Calculated properties

Na-substituted perovskite KTaO3 (1 Na on K sites per 8 formula units), unstressed by HSE06 on r2SCAN+rVV10 geometries (remark: not checked against measurements) -> energy with respect to 0.875 KTaO3 + 0.125 NaTaO3 in their perovskite phases 10.2 meV per formula unit